| Formula | Symmetry | Case | Method | Remark | Formation energy per atom [eV/atom] | experiment |
|---|---|---|---|---|---|---|
| Sn₂Ir₂SeS | P1̄, #2 | superlattice with 4/4 periodicity | DFT (r2SCAN) | - | -0.49 | - |
| ZnSiPSb | Cc, #9 | - | MS0 | doubtful: it includes the strain energy of another functional's geometry | -0.09 | - |
| TiCu₄GeSe₃S₃ | Cm, #8 | superlattice with 1/1 periodicity | PET-MAD-S 1.6 (machine-learned potential) | - | -0.59 | - |
| AgYGe | P6₃/mmc, #194 | - | r²SCAN-L | doubtful: it includes the strain energy of another functional's geometry | -0.58 | - |
| Ir₂Ti | C2/m, #12 | - | DFT (r2SCAN) | - | -0.81 | - |
| Al₂GaInSb₄ | P222, #16 | - | OFR2 | doubtful: it includes the strain energy of another functional's geometry | 0.03 | - |
| AuTaZr₂ | P4/mmm, #123 | - | hybrid DFT (HSE06) | doubtful: it includes the strain energy of another functional's geometry | -0.23 | - |
| PtNbSi | Pnma, #62 | - | r²SCAN+rVV10+SOC | - | -0.86 | - |
| NbS₂ | R3m, #160 | - | HSE06+D3(BJ) | - | -1.25 | NbS2 (phase not stated): formation enthalpy = -356 kJ/mol, or -1.23 eV/atom (298.15 K) |
| YCaSeS | P4/mmm, #123 | superlattice with 3/3 periodicity | r²SCAN+SOC | doubtful: it includes the strain energy of another functional's geometry | -2.25 | - |
| Ti6SnGeN2 | C2/m | 2 + 2 superlattice | SevenNet-0 (machine-learned potential) | - | -1.11 | - |
| IrSeF | P3m1, #156 | - | DFT-LDA | doubtful: it includes the strain energy of another functional's geometry | -0.74 | - |